CH3OH* → CH2OH* + H* on Rh(111) precovered with 11.9 O/nm², 1.01 nm² cell / r2SCAN+rVV10//rev-vdW-DF2 (remark: the same calculation in rev-vdW-DF2 missed its lab check on clean surfaces' barriers; the layer rearranges into a higher form than its reference, and a lower one may exist; the barrier may be too high, as the path starts above the reactants' lowest state; the slab's lower magnetic state isn't used) / Ea of the reverse step, with the products adsorbed apart as the reference: 0.35 eV
non-crystalline In-Ga oxide of metal composition In:Ga = 2:1, In atom (with a share of the trapped electrons; neighbours O at 2.11, 2.12, 2.24 and 2.39 Å; nearest metal Ga at 2.65 Å; 3.33 Å from the defect) at interstitial H (charge -1; as a hydroxyl; nearest metals In at 2.4 Å, Ga at 2.4 Å, In at 2.6 Å, In at 2.6 Å and In at 3.1 Å) / r2SCAN ΔSCF (remark: not checked against measurements; a learned potential made the glass; metals trap two of the electrons, and in HSE06 such forms are almost never as stable as charge +1; includes a lasting rearrangement of the glass; without the cell's charged background, about 0.2 eV higher per unit of positive charge) / In 3d chemical shift in binding energy, referenced to the average of all In sites in the defect-free film: -0.44 eV
clean m-HfO2(001), O atom (bonded to H and O; donating an H bond to O) of intact adsorbed H2O2, coverage 0.95 per nm² / PBEsol ΔSCF on r2SCAN+rVV10 geometries (remark: its lab check passed, but had no case like this; the surface is metastable, as it has a lower form; at best metastable, as a reacted form is lower; a bond of the surface opens; less sure, as electrons probably drifted into a level that the hole pulls down) / BE(O 1s) relative to E_vac of the surface prior to adsorption (single-line experimental calibration): 539.16 eV / EB(O 1s) − EB(substrate O 1s): 2.97 eV
reaction Ru(dmpd)2* + O* → Ru(CH3C(CH)CHC(CH2)CH3)(dmpd)* + OH* on Ru(0001) precovered with 7.5 O per nm², 1.59 nm² cell, dmpd: 2,4-dimethylpentadienyl / harmonic transition-state theory on RPBE//rev-vdW-DF2 (remark: may be too fast, as any rise to the separated fragments isn't counted) / log10 k_fwd (s⁻¹ per site, unit coverages) at 200 °C: -6.4 / log10 k_fwd (s⁻¹ per site, unit coverages) at 300 °C: -3.0 / log10 k_fwd (s⁻¹ per site, unit coverages) at 400 °C: -0.6
SiOₓ (amorphous, x = 1.75, cell formula Si40O70), reaction Si-O + H2 → Si-H + H-O of one molecule with one Si-O bond, at one 1.62 Å bond picked as typical, with the attacked Si bonded to 4 O, and the leaving O to 2 Si at an angle of 125° to the bond / transition-state theory on r2SCAN+rVV10 (remark: not checked against measurements; the glass is a bond-switching model; no tunnelling or back reaction) / lg A at 25 °C (prefactor A in s⁻¹, incl. ZPVE contribution): 12.8 / log10 of the first-order rate constant in s⁻¹ at 400 °C for a molecule adjacent to the bond: -4.2 / common logarithm of the rate per bond in s⁻¹ at sorption equilibrium with 1 bar of gas at 400 °C: -13.8 / lg A at 400 °C (prefactor A in s⁻¹, incl. ZPVE contribution): 12.5 / log10 of the first-order rate constant in s⁻¹ at 900 °C for a molecule adjacent to the bond: 2.7 / common logarithm of the rate per bond in s⁻¹ at sorption equilibrium with 1 bar of gas at 900 °C: -5.1
short-circuited CoSi2(001)/Hf0.5Zr0.5O2(001)/CoSi2(001) capacitor with a ferroelectric Pca2_1 film and Si-terminated electrodes, 8 cation planes thick, ordered alloy, fluorite-type CoSi2 strained to fit the film, abrupt single-domain model, polarization counted from cubic fluorite, with 1/2 O added for each outermost cation at its top interface, polarized toward the top interface / HSE06 band edges on the r2SCAN+rVV10 line-up (remark: this method missed its lab check; the electrode is strained by up to 5.1%) / electron SBH at the interface on the tail side of the polarization vector: 1.89 eV / electron SBH at the interface on the head side of the polarization vector: 1.46 eV / EF − EV at the interface that the polarisation points away from: 3.86 eV / Φp (P pointing toward the interface): 4.28 eV
bixbyite indium(III) oxide, vacancy–N defect pair (V_In–N_O), charge 0, spin 1, on the In site with 6 O at a mean 2.19 Å, about C1 symmetry, nucleus: In with 5 O at 2.10 to 2.20 Å and 1 N at 2.54 Å, 2.54 Å from the atom with the most spin / DD-PBE0 on HSE06 geometries (remark: the isotropic part lacks core polarization) / isotropic hyperfine coupling constant a_iso for ¹¹⁵In: 40.0 MHz / axial hyperfine parameter b for indium-115 (with A∥ = a + 2b): 9.01 MHz
2-atom Bi nanocluster on Mo(110) with O occupying threefold hollows in a (2×1) superstructure at 50% of a monolayer, lowest form found, unreacted with the surface / DFT-PBEsol (remark: the same calculation in r2SCAN+rVV10 missed its lab check) / Eb/n relative to isolated adatoms (positive = attractive): -0.02 eV / reaction energy for cluster(N) → cluster(N−1) + isolated adatom, all adsorbed: -0.03 eV / cohesive energy per atom of the adsorbed cluster, including its bonding to the surface, vs. free atoms (positive = bound): 3.25 eV
gaseous WCl5(SMe), name: pentachloro(methanethiolato)tungsten / G0W0@ωB97X-D3(BJ)//ωB97X-D3(BJ) (remark: not checked against measurements) / vertical ionization energy from occupied level 1 (counted from the HOMO, degenerate levels as one): 9.8 eV / vertical ionization energy from occupied level 2 (counted from the HOMO, degenerate levels as one): 10.6 eV / vertical ionization energy from occupied level 3 (counted from the HOMO, degenerate levels as one): 10.9 eV / vertical ionization energy from occupied level 4 (counted from the HOMO, degenerate levels as one): 11.2 eV / vertical ionization energy from occupied level 5 (counted from the HOMO, degenerate levels as one): 11.6 eV / vertical ionization energy from occupied level 6 (counted from the HOMO, degenerate levels as one): 11.9 eV
non-crystalline Ga-Zn oxide of metal composition Ga:Zn = 1:1, O atom (bonded to 1 Ga and 3 Zn; 3.70 Å from the defect) at interstitial H (charge +1; as a hydroxyl; nearest metals Ga at 2.3 Å, Zn at 2.4 Å, Zn at 2.5 Å, Ga at 2.7 Å and Ga at 2.8 Å) / DFT-r2SCAN (remark: not checked against measurements; a learned potential made the glass; without the cell's charged background, about 0.2 eV higher per unit of positive charge; with the core hole its sign may differ) / initial-state chemical shift of the O 1s binding energy from its mean in the defect-free film: 0.87 eV / initial-state O 1s core-level binding energy shift relative to the same atom in the defect-free structure: 0.35 eV
PdSi (space group Pnma), (101) surface, MnP-type structure, axes b < a < c, 16.5 Å slab, relaxed in the 1×1 cell, cut between atomic planes 0.85 Å apart, with Si outermost on both sides, for the Pd atom 0.53 Å below the outermost atom / DFT-r2SCAN / outward displacement from the ideal bulk position: -0.05 Å / lateral displacement relative to the bulk-terminated position: 0.05 Å / Bader charge: -0.68 e / d_min(Pd-Si): 2.36 Å
dimolybdenum carbide (space group #60), F hopping between interstitial positions, in the slowest direction, along [100] / r2SCAN+rVV10 + harmonic transition-state theory on rescaled r2SCAN geometries and vibrations (remark: not checked against measurements) / base-10 logarithm of the diffusivity D (m²/s) at 100 °C: -33.5 / base-10 logarithm of the diffusivity D (m²/s) at 400 °C: -21.7 / base-10 logarithm of the diffusivity D (m²/s) at 800 °C: -16.3 / apparent activation energy of the diffusion coefficient at 400 °C: 1.95 eV / log10 of the diffusion pre-exponential factor D0 (m²/s) at 400 °C: -7.1
α-cristobalite SiO2(101) with 4.9 single silanols per nm², reaction O-GeMe3* + O3 → O-GeMe2(OOOMe)* (oxidant's insertion; following O-H* + GeMe4 → O-GeMe3* + CH4; the grafted Ge is bonded to one O of the surface), 1.63 nm² cell / transition-state theory on RPBE//r2SCAN+rVV10 (remark: not checked against measurements; its electronic state is in doubt; one determinant describes ozone poorly) / log10 of the reaction rate per free site in s⁻¹ from the gas at 1 Torr and 100 °C: -16.6 / log10 of the reaction rate per free site in s⁻¹ from the gas at 1 Torr and 200 °C: -12.7 / log10 of the reaction rate per free site in s⁻¹ from the gas at 1 Torr and 300 °C: -10.2 / log10 of the reaction rate per free site in s⁻¹ from the gas at 1 Torr and 400 °C: -8.4
beta-gallium(III) oxide (space group #12), Li–Hf defect pair (Li_Ga–Hf_Ga), charge 0, spin 1/2, on the Ga site with 6 O at a mean 2.00 Å and the Ga site with 6 O at a mean 2.00 Å, about C1 symmetry, nucleus: Ga with 4 O at 1.80 to 1.88 Å, 3.3 Å from the atom with the most spin / DFT-HSE06 / ⁶⁹Ga nuclear quadrupole coupling eQV_zz/h: 20.0 MHz / EFG asymmetry parameter η: 0.55 / integrated spin magnetization in the atom's Voronoi volume: -0.002 electrons / PAW-sphere p spin population of the atom: -0.001 electrons
theta-aluminum oxide, interstitial H (H_i), charge +1, Cs symmetry, local vibrational mode: the highest of 2, mainly a stretch of O-H / DFT-r2SCAN / mode frequency (harmonic): 3592 cm-1 / harmonic frequency with the defect's H replaced by D: 2611 cm-1 / harmonic frequency ω with an O atom 0.97 Å away from the defect's H labeled as ¹⁸O instead of ¹⁶O: 3581 cm-1
non-crystalline In-Zn oxide of metal composition In:Zn = 1:2, O atom (bonded to 2 In and 2 Zn; 3.16 Å from the defect) at an O vacancy with one H 2.4 Å away (charge -1; as H on metal; the missing O was bonded to 2 In and 2 Zn; the metals nearest to the vacant site are In at 1.8 Å, Zn at 2.2 Å, In at 2.4 Å, Zn at 2.4 Å and Zn at 3.5 Å) / LAK on r2SCAN geometries (remark: such values missed their lab check; a learned potential made the glass; it may ionize in a larger cell; metals trap two of the electrons, and in HSE06 such forms are almost never as stable as charge +1) / nuclear quadrupole coupling constant C_Q of ¹⁷O: 1.01 MHz